| formula | method | remark | adsorption energy (negative if bound) [eV] | formation energy (against CH4(g), NH3(g) and H2(g)) [eV] |
|---|---|---|---|---|
| CH<sub>2</sub>CNH(ads) on NiAl(100) with Al termination | RPBE//rev-vdW-DF2 | the same calculation in rev-vdW-DF2 missed its lab check | -2.59 | 1.84 |